r2SCAN+rVV10 predicts that an F atom (in FS; bonded to S) of reacted SF6 (split into FS (on Ta) and 5 × F (on Ta)) on bare (110)-oriented tantalum surface (coverage 0.81 per nm²) (remark: other products may be lower) has a r(F-S) of 1.71 Å and a vertical distance above the highest heavy atom of the adsorbate-free surface of 3.2 Å.

r2SCAN+rVV10 gives an F atom (in F4S, which has no bond to the surface; bonded to S; one of 2 alike) of reacted SF6 (split into F4S (with no bond to the surface) and 2 × F (on Si)) on OH/H-terminated Si₀.₅Ge₀.₅(100) (OH on Si and H on Ge of each dimer, alternating sides along the row) (coverage 0.82 per nm²) (remark: one random arrangement of the alloy; other products may be lower) a r(F-S) of 1.57 Å and a vertical distance above the highest heavy atom of the adsorbate-free surface of 2.2 Å.